LaTi₃Si₄ (space group Pm), -3.6% isotropic strain within the (010) plane by MACE-MPA-0 (machine-learned potential) → energy relative to the unstrained cell 29.80 meV/atom, mean in-plane stress, positive in tension -7.840 GPa